According to AM05, Cs2AgCuO2 [C2/m] has a calculated band gap of 1.33 eV.